Calculated properties

r²SCAN+rVV10 predicts that hexagonal InGaO₃ has an energy of the next band above the CBM at the same k-point, relative to the CBM of 2.37 eV, a minimum energy spacing between the highest and second-highest valence bands near the band edge of 0.01 eV, a hole effective mass in the lightest direction of 1.51 m₀, a m_h* along the heaviest direction of 4.09 m₀, an abs(E_v↑ − E_v↓) of 0.00 eV and a vertical energy spacing from the valence band edge to the next band below of 0.29 eV.
r2SCAN predicts that indium gallium oxide (InGa₃O₆) (No. 8) has an energy of the next band above the CBM at the same k-point, relative to the CBM of 3.92 eV, a minimum energy spacing between the highest and second-highest valence bands near the band edge of 0.22 eV, a hole effective mass in the lightest direction of 0.66 m₀, an abs(E_v↑ − E_v↓) of 0.00 eV and a vertical energy spacing from the valence band edge to the next band below of 0.48 eV.
r2SCAN predicts that thallium indium selenide (TlIn₃Se₄) (No. 97) has an energy of the next band above the CBM at the same k-point, relative to the CBM of 1.88 eV, a minimum energy spacing between the highest and second-highest valence bands near the band edge of 1.16 eV, a hole effective mass in the lightest direction of 0.36 m₀, a m_h* along the heaviest direction of 1.87 m₀, an abs(E_v↑ − E_v↓) of 0.00 eV and a vertical energy spacing from the valence band edge to the next band below of 1.21 eV.
r²SCAN+rVV10 predicts that Ba₃In₂O₅Cl₂ (No. 139) has an energy of the next band above the CBM at the same k-point, relative to the CBM of 1.16 eV, a minimum energy spacing between the highest and second-highest valence bands near the band edge of 0.00 eV, a hole effective mass in the lightest direction of 0.56 m₀, an abs(E_v↑ − E_v↓) of 0.00 eV and a vertical energy spacing from the valence band edge to the next band below of 0.00 eV.
r2SCAN predicts that magnesium cadmium sulfide (Mg₅CdS₆) (No. 157) has an energy of the next band above the CBM at the same k-point, relative to the CBM of 1.40 eV, a minimum energy spacing between the highest and second-highest valence bands near the band edge of 0.00 eV, a hole effective mass in the lightest direction of 1.61 m₀, a m_h* along the heaviest direction of 2.35 m₀, an abs(E_v↑ − E_v↓) of 0.00 eV and a vertical energy spacing from the valence band edge to the next band below of 0.02 eV.
r2SCAN gives tristrontium silicate (No. 140) an energy of the next band above the CBM at the same k-point, relative to the CBM of 0.86 eV, a minimum energy spacing between the highest and second-highest valence bands near the band edge of 0.00 eV, a hole effective mass in the lightest direction of 1.31 m₀, a m_h* along the heaviest direction of 14.88 m₀, an abs(E_v↑ − E_v↓) of 0.00 eV and a vertical energy spacing from the valence band edge to the next band below of 0.12 eV.
r²SCAN+rVV10 gives MgPo (F-43m) an energy of the next band above the CBM at the same k-point, relative to the CBM of 3.92 eV, a minimum energy spacing between the highest and second-highest valence bands near the band edge of 0.00 eV, a hole effective mass in the lightest direction of 0.83 m₀, a m_h* along the heaviest direction of 0.83 m₀, an abs(E_v↑ − E_v↓) of 0.00 eV and a vertical energy spacing from the valence band edge to the next band below of 0.00 eV.
r²SCAN+rVV10 gives Sm3SbO3 (C2/m) an energy of the next band above the CBM at the same k-point, relative to the CBM of 0.40 eV, a minimum energy spacing between the highest and second-highest valence bands near the band edge of 0.05 eV, a hole effective mass in the lightest direction of 0.12 m₀, a m_h* along the heaviest direction of 5.15 m₀, an abs(E_v↑ − E_v↓) of 0.00 eV and a vertical energy spacing from the valence band edge to the next band below of 0.19 eV.
r²SCAN+rVV10 predicts that zircon-type holmium orthovanadate has an energy of the next band above the CBM at the same k-point, relative to the CBM of 0.71 eV, a minimum energy spacing between the highest and second-highest valence bands near the band edge of 0.06 eV, a hole effective mass in the lightest direction of 3.41 m₀, a m_h* along the heaviest direction of 6.75 m₀, an abs(E_v↑ − E_v↓) of 0.00 eV and a vertical energy spacing from the valence band edge to the next band below of 0.37 eV.
r²SCAN+rVV10 predicts that Zn2BeO3 (Cmc21) has an energy of the next band above the CBM at the same k-point, relative to the CBM of 4.17 eV, a minimum energy spacing between the highest and second-highest valence bands near the band edge of 0.00 eV, a hole effective mass in the lightest direction of 1.15 m₀, a m_h* along the heaviest direction of 3.50 m₀, an abs(E_v↑ − E_v↓) of 0.00 eV and a vertical energy spacing from the valence band edge to the next band below of 0.04 eV.
r²SCAN+rVV10 predicts that barium osmium nitride (Ba₃OsN₃) (No. 176) has an energy of the next band above the CBM at the same k-point, relative to the CBM of 0.22 eV, a minimum energy spacing between the highest and second-highest valence bands near the band edge of 0.00 eV, a hole effective mass in the lightest direction of 0.88 m₀, a m_h* along the heaviest direction of 14.3 m₀, an abs(E_v↑ − E_v↓) of 0.00 eV and a vertical energy spacing from the valence band edge to the next band below of 0.00 eV.
r²SCAN+rVV10 gives LuGaO3 (P63cm) an energy of the next band above the CBM at the same k-point, relative to the CBM of 1.31 eV, a minimum energy spacing between the highest and second-highest valence bands near the band edge of 0.00 eV, a hole effective mass in the lightest direction of 4.56 m₀, a m_h* along the heaviest direction of 7.23 m₀, an abs(E_v↑ − E_v↓) of 0.00 eV and a vertical energy spacing from the valence band edge to the next band below of 0.01 eV.